Calculated properties

Q: What does r2SCAN+rVV10 give for Cr(110) on Y2SiO5(001) (X2 oxyorthosilicate structure)?
A: The vertical distance across the interface is 1.26 Å.

Task: estimate the r2SCAN meta-GGA result for the interface between Nb₃Ni and a-HfO₂ (remark: a learned potential made the glass).
Answer: vacuum WF of the gate electrode with the dielectric removed 3.93 eV and work of separation with slabs frozen at the interface geometry 2.90 J/m^2